DFT results

We ran TASK on a nanosheet of rhombohedral VTe2H in R3m (3 layers) and found that its ionization potential is 4.85 eV.